Simulation summary

YPSe4 [P-1], at 0.5 GPa | r²SCAN+D3(BJ) | frequency of the lowest Γ-point optical mode (negative values denote imaginary frequencies): 56.52 cm⁻¹
tetragonal Ba<sub>2</sub>O<sub>6</sub>PbZr [#87] | DD-PBE0 | calculated lowest direct bandgap: 4.106 eV
rhombohedral AlAsSZn [#160], (0001) in-plane biaxial strain of -1.2% | MS-B86bl | cell volume per atom: 21.4 Å3/atom
cubic HfNiPtZn [#216], (111) in-plane biaxial strain of -1% | MS-B86bl | mean density of states in a window of roughly ±0.2 eV centred on E<sub>F</sub>: 0.544 states/eV per atom | average Fermi velocity: 5.188 10⁵ m/s | strain energy E<sub>s</sub>: 2.660 meV atom⁻¹ | average in-plane stress (tensile positive): -2.914 GPa
cubic HfLiPbRh [#216] | DFT-PBEsol | frequency of the lowest Γ-point optical mode (negative values denote imaginary frequencies): 130.7 cm⁻¹ | ε<sub>∞</sub> (isotropic average): 19.22 | mean long-wavelength refractive index: 4.384 | refractive index difference n<sub>e</sub> − n<sub>o</sub>: 0.000
tetragonal CdNaRbSe<sub>2</sub> [#119] | DFT-PBEsol | formation energy from the elements: -0.91 eV/atom
rhombohedral AlB<sub>4</sub>N<sub>5</sub> [#160], at p = 10 GPa | DFT-r2SCAN | cell volume per atom: 6.6 Å3/atom
ScGeSe3 [Cmc21], +0.5% biaxial strain in the (010) plane | DFT-r2SCAN | mean density of states in a window of roughly ±0.2 eV centred on E<sub>F</sub>: 0.236 states/eV per atom
Pb2Sn2SeTe3 [R3m] | MACE-MPA-0 (machine-learned potential) (remark: without LO-TO splitting) | highest Γ-point phonon frequency: 150 cm⁻¹
monoclinic O<sub>12</sub>Se<sub>3</sub>Te [#3], shear strain of +4.5% between the [001] and [010] directions | DFT-HSE06 | calculated lowest direct bandgap: 2.805 eV
AgZnInSe3 [P1] | DFT-PBEsol | cell volume per atom: 25.6 Å3/atom
monoclinic CuLi<sub>5</sub>O<sub>4</sub> [#12], (100) in-plane biaxial strain of -1.5% | MACE-MPA-0 (machine-learned potential) | frequency of the lowest Γ-point optical mode (negative values denote imaginary frequencies): 242.4 cm⁻¹